DFT results

Compound	Case	Functional	Remark	Result
gaseous CrF5	name: chromium pentafluoride	ωB97M-V//ωB97X-D3(BJ)	-	Cr 3d contribution to the orbital from which the electron is removed in vertical ionisation 57 %; F 2p contribution to the orbital from which the electron is removed in vertical ionisation 36 %; proportion of the orbital vacated on vertical ionisation lying outside the occupied shells of the free atoms 7 %; √⟨r²⟩ of the orbital emptied upon vertical ionization 1.1 Å
gaseous CrOCl4	name: tetrachlorooxochromium	ωB97M-V//ωB97X-D3(BJ)	spin-contaminated	Cr 3d contribution to the orbital from which the electron is removed in vertical ionisation 61 %; Cl 3p contribution to the orbital from which the electron is removed in vertical ionisation 35 %; √⟨r²⟩ of the orbital emptied upon vertical ionization 1.4 Å
gaseous Cr(CO)5	name: pentacarbonylchromium	ωB97M-V//ωB97X-D3(BJ)	-	Cr 3d contribution to the orbital from which the electron is removed in vertical ionisation 73 %; O 2p contribution to the orbital from which the electron is removed in vertical ionisation 16 %; C 2p contribution to the orbital from which the electron is removed in vertical ionisation 10 %; √⟨r²⟩ of the orbital emptied upon vertical ionization 1.6 Å
gaseous CrCl4	name: chromium tetrachloride	ωB97M-V//ωB97X-D3(BJ)	-	Cr 3d contribution to the orbital from which the electron is removed in vertical ionisation 51 %; Cl 3p contribution to the orbital from which the electron is removed in vertical ionisation 45 %; √⟨r²⟩ of the orbital emptied upon vertical ionization 1.6 Å
gaseous Cr(acac)2	name: bis(acetylacetonato)chromium	ωB97M-V//ωB97X-D3(BJ)	-	Cr 3d contribution to the orbital from which the electron is removed in vertical ionisation 57 %; O 2p contribution to the orbital from which the electron is removed in vertical ionisation 25 %; C 2p contribution to the orbital from which the electron is removed in vertical ionisation 15 %; √⟨r²⟩ of the orbital emptied upon vertical ionization 1.9 Å